Calculated properties

minrecordite CaZnC2O6; PBEsol; hole conductivity effective mass (directional harmonic mean): 2.180 m_e; Voigt–Reuss–Hill shear modulus: 40.35 GPa; polycrystalline Young's modulus (Hill): 107.0 GPa; C11: 198.3 GPa; C12: 90.54 GPa